{"formula": "monazite-type lanthanum orthoarsenate", "xc": "r2SCAN+rVV10", "atomic volume [Å^3/atom]": 13.7}
{"formula": "Sc2MnNi3", "sg": "R-3m", "xc": "r²SCAN", "maximum local magnetic moment [Bohr magnetons]": 3.25, "μ_0M_s [T]": 0.47, "modulus of the electron spin polarization P(EF) [%]": 25, "energetic preference for ferromagnetism over the lowest-lying alternative ordering [meV per magnetic atom]": 99}
{"formula": "half-Heusler DyPdBi", "xc": "r²SCAN", "ρ_calc [g cm⁻³]": 10.71, "E_hull (compound itself excluded from the hull) [meV per atom]": -150}
{"formula": "CsNa₂F₃", "sg": "Immm", "xc": "r2SCAN+rVV10", "ρ_calc [g cm⁻³]": 3.86, "E_hull (compound itself excluded from the hull) [meV per atom]": 29, "cohesive energy [eV atom⁻¹]": 3.88}
{"formula": "Pd3Pb2As", "sg": "Cmc21", "xc": "r²SCAN", "ρ_calc [g cm⁻³]": 11.11, "E_hull (compound itself excluded from the hull) [meV per atom]": -40, "cohesive energy [eV atom⁻¹]": 3.82, "electronic density of states at the Fermi level N(EF) [per eV per atom]": 0.30}
{"formula": "BaRu₂Sb₂", "sg": "I4/mmm", "xc": "r2SCAN+rVV10", "E_form [eV atom⁻¹]": -0.52}
{"formula": "Cu₂BeGeTe₄", "sg": "I-4", "xc": "HSE", "computed Eg^dir [eV]": 1.03}
{"formula": "Ca₂La₃Ge₃", "sg": "P6₃/mcm", "xc": "r²SCAN", "magnetic moment per atom [Bohr magnetons per atom]": 0.00}
{"formula": "K2BaSnTe4", "sg": "I-42m", "xc": "HSE", "magnetic moment per atom [Bohr magnetons per atom]": 0.00}
{"formula": "Ne₆₃Cu", "sg": "Fm-3m", "xc": "rev-vdW-DF2", "atomic volume [Å^3/atom]": 22.5}
{"formula": "In₄SeS₅", "sg": "Pmmn", "xc": "r2SCAN+rVV10", "E_form [eV atom⁻¹]": -0.69}
{"formula": "V3MoO6", "sg": "R3", "xc": "HSE", "computed electronic band gap [eV]": 1.75}
{"formula": "HgCd4Te5", "sg": "R3m", "case": "interstitial Zn", "xc": "r2SCAN+rVV10", "ΔM_tot of the cell on adding one Zn atom [Bohr magnetons]": 0.00}
{"formula": "InAlO₃", "sg": "P6₃/mmc", "case": "neutral aluminum vacancy defect, Al-rich growth conditions", "xc": "r²SCAN", "defect formation enthalpy ΔHf [eV]": 12.00}
{"formula": "KLaPdO3", "sg": "C2/m", "xc": "r²SCAN", "bulk elastic modulus [GPa]": 78}
{"formula": "luzonite-type InGa₃As₄", "case": "(2 1 0) surface plane", "xc": "r2SCAN+rVV10", "surface energy [J/m^2]": 0.99}
{"formula": "ZrAuGe2", "sg": "P4/mmm", "xc": "r2SCAN+rVV10", "magnetic moment per atom [Bohr magnetons per atom]": 0.00}
{"formula": "Tb₂Zr₂O₇", "sg": "Fd-3m", "xc": "HSE", "remark": "4f levels left out", "computed Eg^dir [eV]": 4.49, "bandgap calculated with spin–orbit coupling (SOC) [eV]": 4.44}
{"formula": "Li5TiP3", "sg": "C2/c", "xc": "HSE", "atomic volume [Å^3/atom]": 16.4}
{"formula": "Ni₃B (trinickel boride)", "sg": "Pnma", "case": "(2 0 1) surface plane, spin-unpolarized", "xc": "LDA", "work function φ [eV]": 5.39}
{"formula": "MgZn₂Te₃", "sg": "Cc", "case": "(0 1 0) surface plane", "xc": "HSE06, as a correction to r2SCAN+rVV10", "HSE06 ionization potential [eV]": 5.90, "hybrid-functional (HSE06) electron affinity at the most stable facet [eV]": 3.31}
{"formula": "CuZnGaSe₃", "sg": "Cm", "xc": "HSE", "computed electronic band gap [eV]": 1.19}
{"formula": "NdBiOS₂", "sg": "P4/nmm", "xc": "vdW-DF3-opt2", "remark": "4f moments left out", "magnetic moment per atom [Bohr magnetons per atom]": 0.00}
{"formula": "erbium hafnate pyrochlore", "xc": "HSE", "remark": "4f levels left out", "computed Eg^dir [eV]": 4.46, "bandgap calculated with spin–orbit coupling (SOC) [eV]": 4.38}